First-principles data

diffusion of the interstitial C along the coincidence interface of Al-terminated θ-CuAl2(001) with Ta-terminated WC-type TaN(0001), coincidence-site match of 3:15 surface cells, θ = 15°, TaN strain 0.1%, -3.7% / GGA-PBEsol (remark: the same calculation in r2SCAN missed its lab check; an idealized interface; some host atoms leave their sites in the lowest form) / migration barrier along [010]: 1.21 eV / migration barrier along [-100]: 1.21 eV / minimum migration barrier over directions, relative to the bulk value: 0.50 eV / migration barrier in the easiest direction minus the bulk's, plus the segregation energy: -0.01 eV
MoSi2 [I4/mmm], Os migration by the vacancy mechanism, on Mo's site, paired with a vacancy of Mo / optB86b-vdW on r2SCAN geometries (remark: not checked against measurements; an upper bound; activation energies built on it missed their lab check) / migration energy in the (001) plane: 5.95 eV / upper bound on the migration barrier for three-dimensional diffusion: 8.04 eV / highest transition-state energy among the impurity hops, referenced to the ground-state impurity–vacancy complex: 5.26 eV
cubic zirconium mononitride [Fm-3m], Ir diffusion by exchange with a vacancy, substitutional on the Zr site, paired with V_Zr / PBEsol on r2SCAN geometries (remark: not checked against measurements; activation energies built on it missed their lab check) / 3D migration barrier: 2.64 eV / highest transition-state energy among the impurity hops, referenced to the ground-state impurity–vacancy complex: 2.64 eV
TiSi [Pnma], Ag migration by the vacancy mechanism, on Si's site, paired with a vacancy of Si, axes b < c < a / optB86b-vdW on r2SCAN geometries (remark: not checked against measurements; an upper bound; activation energies built on it missed their lab check) / migration energy along [100]: 2.84 eV / upper bound on the migration barrier for three-dimensional diffusion: 2.87 eV / highest transition-state energy among the impurity hops, referenced to the ground-state impurity–vacancy complex: 2.40 eV
Ru2Al3 [I4/mmm], La migration by the vacancy mechanism, on Al's site, paired with a vacancy of Al / r²SCAN (remark: not checked against measurements; activation energies built on it missed their lab check) / migration energy in the (001) plane: 2.71 eV / upper bound on the migration barrier for three-dimensional diffusion: 4.71 eV / highest transition-state energy among the impurity hops, referenced to the ground-state impurity–vacancy complex: 2.71 eV
fluorite calcium fluoride, interstitial Sn diffusion, path: the lowest for long-range travel, charge 0 / r²SCAN (remark: depends on the cell's size; not checked against measurements) / diffusion energy barrier: 1.14 eV
interstitial O transport along the Σ5 (210)[001] symmetric tilt grain boundary of CsCl-prototype RuAl / r²SCAN (remark: not checked against measurements) / migration barrier along [001]: 0.35 eV / migration barrier along [1-20]: 1.78 eV / minimum migration barrier over directions, relative to the bulk value: -1.24 eV / migration barrier in the easiest direction minus the bulk's, plus the segregation energy: -1.97 eV
rock-salt tantalum monocarbide [Fm-3m], migration of the In(Ta)–V(Ta) pair, path: the lowest for long-range travel / r²SCAN (remark: not checked against measurements) / diffusion energy barrier: 5.24 eV
tetragonal TiTaN2 [I41/amd], interstitial Mg diffusion, alloy with an ordered atomic arrangement / optB86b-vdW on r2SCAN geometries (remark: not checked against measurements; a lower, disordered structure isn't counted) / migration energy along [010]: 1.33 eV / 3D migration barrier: 1.39 eV / formation energy of the highest transition state for Mg migration, referenced to bulk Mg: 9.12 eV / ΔE (true interstitial − most stable form, on a host atom's site): 0.81 eV / interstitial migration energy Em along a path that never takes a substitutional site: 0.58 eV
TiSi2 [Cmcm], Ni migration by the vacancy mechanism, on Ti's site, paired with a vacancy of Ti, axes a < c < b / r²SCAN (remark: not checked against measurements; activation energies built on it missed their lab check) / migration energy along [100]: 3.87 eV / upper limit of the migration energy within the (010) plane: 4.26 eV / upper bound on the migration barrier for three-dimensional diffusion: 5.71 eV / highest transition-state energy among the impurity hops, referenced to the ground-state impurity–vacancy complex: 3.87 eV
theta-tantalum mononitride, migration of the Ni(Ta)–V(Ta) pair, path: the lowest for long-range travel within one plane / r²SCAN (remark: not checked against measurements) / diffusion energy barrier: 2.73 eV
cubic aluminum [Fm-3m], W diffusion by exchange with a vacancy, substitutional on the Al site, paired with V_Al / r²SCAN (remark: not checked against measurements) / 3D migration barrier: 2.76 eV / highest transition-state energy among the impurity hops, referenced to the ground-state impurity–vacancy complex: 2.76 eV / Eb(solute–vacancy), with Eb > 0 for attraction: 0.06 eV
bixbyite scandia, migration of the La(Sc)–V(Sc) pair, path: the lowest for long-range travel, charge -3 / HSE06 (remark: not checked against measurements) / diffusion energy barrier: 2.90 eV
hexagonal vanadium aluminum carbide [P63/mmc], interstitial Ge diffusion / r²SCAN (remark: not checked against measurements) / migration energy in the (001) plane: 0.23 eV / upper bound on the migration barrier for three-dimensional diffusion: 5.58 eV / formation energy of the highest transition state for Ge migration, referenced to bulk Ge: 3.86 eV
cubic OsAl [Pm-3m], W diffusion by exchange with a vacancy, from substitutional W on the Os sublattice plus an Os vacancy, the most stable pair having W on an Al site / r²SCAN (remark: not checked against measurements; an upper bound; activation energies built on it missed their lab check) / 3D migration barrier: 3.53 eV / highest transition-state energy among the impurity hops, referenced to the ground-state impurity–vacancy complex: 2.60 eV
orthorhombic dinickel silicide [Pnma], interstitial Sb diffusion, cell setting with b < a < c / PBEsol on r2SCAN geometries (remark: not checked against measurements; the whole cell distorts, so it may depend on the cell's size) / migration energy along [010]: 2.06 eV / 3D migration barrier: 2.27 eV / formation energy of the highest transition state for Sb migration, referenced to bulk Sb: 7.50 eV
orthorhombic iridium monosilicide [Pnma], interstitial Re diffusion, cell setting with b < a < c / RPBE on r2SCAN geometries (remark: not checked against measurements) / migration energy along [010]: 2.13 eV / 3D migration barrier: 2.37 eV / formation energy of the highest transition state for Re migration, referenced to bulk Re: 4.84 eV
diffusion of the interstitial H along the coincidence interface of Si-terminated CoSi2(111) with β-Si3N4(0001), matched at 4:1 surface cells, rotated by 0°, Si3N4 strained by -1.2% and -1.2% / r²SCAN (remark: this method missed its lab check; an idealized interface; depends on the coverage, as the cell is narrow) / migration barrier along [-101]: 1.46 eV / migration barrier along [1-21]: 1.46 eV / minimum migration barrier over directions, relative to the bulk value: 1.25 eV / migration barrier in the easiest direction minus the bulk's, plus the segregation energy: -0.30 eV
NbSi2 [P6222], Ni migration by the vacancy mechanism, on Nb's site, paired with a vacancy of Nb / RPBE on r2SCAN geometries (remark: not checked against measurements; an upper bound; activation energies built on it missed their lab check) / migration energy along [001]: 4.34 eV / upper bound on the migration barrier for three-dimensional diffusion: 4.50 eV / highest transition-state energy among the impurity hops, referenced to the ground-state impurity–vacancy complex: 2.43 eV
Ni2Al3 [P-3m1], Mo migration by the vacancy mechanism, on Al's site, paired with a vacancy of Al / RPBE on r2SCAN geometries (remark: not checked against measurements; activation energies built on it missed their lab check) / migration energy in the (001) plane: 0.86 eV / upper bound on the migration barrier for three-dimensional diffusion: 1.08 eV / highest transition-state energy among the impurity hops, referenced to the ground-state impurity–vacancy complex: 0.92 eV
hexagonal tantalum diboride [P6/mmm], interstitial Si diffusion / r²SCAN (remark: not checked against measurements; the ideal crystal is unstable in this method; a lower path may be missing) / migration energy in the (001) plane: 3.71 eV / upper bound on the migration barrier for three-dimensional diffusion: 3.90 eV / formation energy of the highest transition state for Si migration, referenced to bulk Si: 11.67 eV / interstitial migration energy Em along a path that never takes a substitutional site: 0.50 eV
Mo2C [Pbcn], Ti migration by the interstitial mechanism, axes a < c < b / RPBE on r2SCAN geometries (remark: not checked against measurements) / migration energy along [001]: 0.92 eV / 3D migration barrier: 1.08 eV / formation energy of the highest transition state for Ti migration, referenced to bulk Ti: 5.16 eV
diffusion of the pair of substitutional S and a vacancy on Ni sites along the coincidence interface of NiAl(110) with Ru(0001), 8:15 interface supercell, azimuthal rotation 30°, misfit strain of -0.2% and -2.2% taken up by Ru / RPBE (remark: the same calculation in r2SCAN missed its lab check; an idealized interface; a path might leave an antisite behind; may depend on the cell's width; a lower path may exist) / migration barrier along [1-10]: 2.64 eV / minimum migration barrier over directions, relative to the bulk value: 0.17 eV / migration barrier in the easiest direction minus the bulk's, plus the segregation energy: -1.93 eV
trigonal ditantalum nitride [P-31m], Os diffusion by exchange with a vacancy, substitutional on the Ta site, paired with V_Ta / r²SCAN (remark: not checked against measurements; activation energies built on it missed their lab check) / migration energy in the (001) plane: 3.43 eV / upper bound on the migration barrier for three-dimensional diffusion: 3.60 eV / highest transition-state energy among the impurity hops, referenced to the ground-state impurity–vacancy complex: 3.22 eV